Computed values

| Formula | Space group | Case | Method | Remark | Work function Φ [eV] |
|---|---|---|---|---|---|
| PdNiSn4 | P21/c | (010) surface, 10.4 Å film | HSE | - | 4.3 |
| yttrium boride YB | #63 | (100) facet, d_slab = 3.5 Å | GGA-PBEsol | - | 2.7 |
| PuOBr | P4/nmm | (100) surface, 10.1 Å film | optPBE-vdW | doubtful | 3.6 |
| AgSeO3 | - | V_O^{0} (3-fold site) in a sheet, 20-atom supercell | HISS | doubtful | 6.8 |
| β-Nb2C | - | (11-20) facet, d_slab = 10.8 Å | GAM | - | 3.3 |
| intermetallic TiCu2 | #194 | (10-10) facet, d_slab = 4.2 Å | HSE | - | 3.6 |
| intermetallic LaYZn2In2 | #164 | (11-20) facet, d_slab = 7.0 Å | HSE | - | 3.8 |
| TiAl3 | - | (111) film, about 9 Å thick, with Pt for the outermost Al | v2-sregTM | - | 4.4 |
| ordered Mg0.5Zn0.5Sc | #99 | (110) facet, d_slab = 8.9 Å | r²SCAN | - | 3.3 |
| intermetallic Co2Zn2Ga | #127 | (100) facet, d_slab = 8.8 Å | AM05 | - | 3.9 |
| intermetallic Ag2CuIn4 | #12 | (001) facet, d_slab = 16.2 Å | HSE | - | 4.0 |
| Nb3AsP2 | Fdd2 | (010) surface, 7.1 Å film | GGA-PBEsol | - | 4.2 |
| yttrium iron germanide YFe4Ge2 | - | (100) slab, ca. 7 Å thick, outermost germanium exchanged for silicon | BEEF-vdW | - | 4.7 |
| intermetallic Pt2CuAl | #139 | (100) facet, d_slab = 6.0 Å | SOGGA | - | 5.0 |
| ZrNbSb | I4/mmm | (001) surface, 7.4 Å film | GGA-PBEsol | - | 3.3 |
| Zr3Se4Te2 | - | V_Se^{0} (site 2 of 2) in a sheet, 27-atom supercell | GGA-PBEsol | - | 4.8 |
| intermetallic MgZrAl | - | (10-10) slab, ~14 Å thick, indexed on the ordered crystal's axes, outermost Al replaced by Ga | GGA-PBEsol | - | 3.8 |
| intermetallic Sr2Ga3 | #43 | (100) facet, d_slab = 7.8 Å | HSE | - | 2.5 |
| intermetallic Nb5IrRh4 | #123 | (101) facet, d_slab = 8.4 Å | HISS | - | 4.0 |
| intermetallic MgPtIn | #216 | (110) facet, d_slab = 13.4 Å | HSE | - | 3.9 |
| intermetallic Sr3Zn2Sn4 | - | (110) slab, thickness ≈ 9 Å, indices referred to the ordered cell | HSE | - | 3.3 |
| thorium nickel silicide ThNiSi | #109 | (100) facet, d_slab = 8.1 Å | MS-PBEl | - | 3.6 |
| intermetallic Pd5Zn | #189 | (10-10) facet, d_slab = 4.1 Å | HSE | - | 4.5 |
| L12 Pt3Sn | - | (311) facet, d_slab = 3.6 Å | GGA-PBEsol | - | 5.0 |